formula & space group & system & functional & result \\
\hline
TaSTe & F-43m, cubic & - & revPBE & average volume per atom 25.7 Å3/atom \\
CaMg$_{2}$PBi & P3m1, trigonal & +3.6% biaxial strain in the (11-20) plane & MACE-MPA-0+D3(BJ) (machine-learned potential) & average volume per atom 25.6 Å3/atom \\
thortveitite-type Mg2As2O7 & C2/m & -3% biaxial strain in the (010) plane & PBE & lowest optical phonon frequency at Γ (imaginary shown as negative) -106.2 cm^-1 \\
ordered Sb$_{2}$S$_{1.5}$Te$_{1.5}$ & R3m, rhombohedral & - & MACE-MPA-0+D3(BJ) (machine-learned potential) & lowest optical phonon frequency at Γ (imaginary shown as negative) 24.93 cm^-1 \\